DFT results

1. bilayer of GaSe-type GaInS2 (S-In-Ga-S from the bottom) on ZrS2 in AbC BccB stacking, sites lettered from the bottom, anions in capitals, strained to a common lattice: r2SCAN+rVV10 (remark: not checked against measurements) energy relative to AbC AbbA stacking 9.06 meV per unit cell, interlayer spacing between the facing atomic planes 3.114 Å, electrostatic potential step (vacuum above minus below) 416.3 mV, interlayer shear mode of rigid layers 14.0 cm-1, interlayer breathing mode of rigid layers 33.0 cm-1, electron transfer from the lower layer to the upper 0.09 ×10¹² cm⁻²